First-principles data

| formula | symmetry | functional | remark | E_form [eV atom⁻¹] |
|---|---|---|---|---|
| HfZnN2 | P3m1, no. 156 | DFT (r2SCAN) | - | -1.2 |
| chalcopyrite AgAlSe2 | I-42d | DFT (r2SCAN) | - | -0.7 |
| YLaO3 | R32 | DFT (r2SCAN) | - | -3.7 |
| HfSi3C4 | R3m | RPA@r2SCAN | - | -0.2 |
| CoIrMoW | Pmmm, no. 47 | SevenNet-l3i5 (machine-learned potential) | - | -0.1 |
| Ni6TiZr | Cmmm, no. 65 | DFT (PBEsol) | - | -0.4 |
| MoW2GeC4 | P3m1, no. 156 | r2SCAN-L | - | 0.5 |
| BaMgPdCd | R3m | MACE-MPA-0 (machine-learned potential) | - | -0.4 |
| Rh6Li3Si2Ge | Immm, no. 71 | r2SCAN+rVV10 | - | -0.8 |
| PbSiP2 | I-42d, no. 122 | hybrid DFT (HSE06) | - | 0.0 |
| VCuAl2 | P4/mmm | r2SCAN-L | - | -0.3 |
| In3AsS2Se4 | Cm | r2SCAN+SOC | doubtful: it includes the strain energy of another functional's geometry | -0.5 |